Compound, Space group, Theory, Calculated minimum direct energy gap [eV]
Ba2CuZnFe2F14, "C2/c, #15", HSE06, 5.07